4H-SiC [P63mc], interstitial P, 4H polytype, charge +3, no free-carrier scattering, 1e20 defects/cm³, averaged over directions / HSE06 (partly with r2SCAN force constants) + T-matrix and Boltzmann transport (remark: the same calculation in r2SCAN missed its lab check on dopants that give free carriers; the defect's scattering is probably a little low; from a small supercell, whose images affect the defect strongly) / κ_ph at T = 200 K 487 W m-1 K-1 / κ_ph at T = 400 K 184 W m-1 K-1 / κ_ph at T = 600 K 119 W m-1 K-1
C [Fd-3m], W_C center, charge state +1, 1 unpaired electron, free-carrier scattering neglected, defect concentration 1 × 10²⁰ cm⁻³ / HSE06 (partly with r2SCAN force constants) + T-matrix and Boltzmann transport (remark: the same calculation in r2SCAN missed its lab check on dopants that give free carriers; leaves out scattering by the defect's spin or reorientation; rough, as its electronic state depends on the k-points; the force constants are rough) / κ_ph at T = 200 K 364 W m-1 K-1 / κ_ph at T = 400 K 366 W m-1 K-1 / κ_ph at T = 600 K 362 W m-1 K-1